DFT results

TASK run on SiO2/Si(111) interface, Si dangling bond (backed by three Si, a centre of the Pb family) near the interface, 0.9 Å deep in Si, measured from interface 2 (remark: one site in one model; the same calculation in HSE06 failed its lab check) finished: (0/-1) charge transition level above the Si VBM = 0.71 eV
DFT-HSE06 run on Si dangling bond with two Si and one O back bonds near the Si(001)/HfSiO4 interface, depth 0.7 Å in the Si, upper (001) face against HfSiO4, interface 1 (remark: one site in one model; this method failed its lab check) finished: (+1/0) charge transition level above the Si VBM = 0.36 eV, CTL (+1/0) depth below the Si CBM = 0.76 eV, trap energy ET − EV for the +1/0 transition, with respect to the a-HfSiO4 valence band = 3.13 eV, trap level (+1/0) below EC of a-HfSiO4 = 2.77 eV, (0/-1) charge transition level above the Si VBM = 1.06 eV, CTL (0/-1) depth below the Si CBM = 0.07 eV